{"formula": "MgSe3Sr2", "sg": "Pnma", "xc": "r2SCAN+rVV10 shifted to the HSE06 gap", "n∞": 2.23, "ion-clamped dielectric constant": 4.97, "index of refraction at 589 nm": 2.33, "birefringence in the long-wavelength limit": 0.019, "optical birefringence at 589 nm": 0.026, "Abbe's number": 16}